When the aqueous cleavage of the Si-Br bond of Si(SiH3)3-Br (a cluster model of silicon after a halogen's etch) by HF2⁻ (no further explicit waters, etchant at 1 mol/L, associative path) is calculated with ωB97M-V/SMD//B3LYP-D4 (remark: this method missed its lab check; rough, as its top isn't a saddle; with so few waters the barrier may be far off), the gas-phase electronic term ΔE‡_gas of the Gibbs energy of activation at 25 °C is -113.2 kJ/mol, the solvation contribution to the Gibbs free energy of activation (implicit solvent, 25 °C) is 90.2 kJ/mol, the zero-point energy contribution to the Gibbs free energy of activation at 25 °C is 4.7 kJ/mol, the thermal enthalpy correction to ΔG‡ (excluding ZPE) at 25 °C is 0.6 kJ/mol and the −TΔS contribution to ΔG‡ at 25 °C is 38.6 kJ/mol.
When the reaction Y-O + HCl → Y-Cl + H-O of one molecule with one Y-O bond in amorphous phase of Y₂O₃ (breaking one 2.19 Å bond, chosen for its low saddle-point energy, between an attacked Y with 6 O ligands and a leaving O linking 3 Y at 113° and 124° to the bond) is calculated with r2SCAN+rVV10 (remark: a learned potential made the glass; other bonds change too; the molecule falls apart with no barrier; the attacked bond doesn't fully break), the ΔE_ZPE for the reaction (starting from the free gas and the empty glass) is 0.16 eV.
When an In atom (neighbours O at 2.05, 2.11, 2.15, 2.17, 2.31 and 2.59 Å; nearest metal Zn at 3.06 Å; 5.27 Å from the defect) at an O vacancy holding one H (charge 0; as H on metal; the missing O was bonded to 1 In, 1 Ga and 1 Zn; nearest metals Ga at 1.9 Å, Zn at 1.9 Å, In at 2.5 Å, Ga at 2.6 Å and In at 2.9 Å) in InGaZnO₄ (amorphous) is calculated with LAK on r2SCAN geometries (remark: not checked against measurements; a learned potential made the glass; it may ionize in a larger cell; the isotropic part lacks core polarization; this form is never the stable one in HSE06), the isotropic hyperfine constant A_iso of ¹¹⁵In is 110 MHz, the smallest-magnitude principal value of the ¹¹⁵In hyperfine tensor is 107 MHz, the second-strongest principal hyperfine coupling to the indium-115 nucleus is 107 MHz and the largest-magnitude principal value of the ¹¹⁵In hyperfine tensor is 115 MHz.
When an M-phase (P21/c) HfO₂ (001) film with 6 layers of metal ions and vacuum on both sides (2×1, no adsorbates, 1 Nb_Hf + 1 N_O / 53 Å², dopants in the outermost cation layer) is calculated with r2SCAN on r2SCAN+rVV10 geometries (remark: not checked against measurements), the solution energy of Nb taking up monoclinic NbON and giving off monoclinic HfO₂ is -0.201 eV per Nb and the doping-induced change in the vacuum level difference (dopant-side surface minus opposite surface) is 0.00 eV.